hexagonal SnPtCeH2 in P63/mmc, No. 194 was studied in DFT (r2SCAN), where its enthalpy of formation equals -0.8 eV per atom.

GdYbCd2 in Fm-3m was studied in DFT (r2SCAN), where its enthalpy of formation equals -0.4 eV per atom.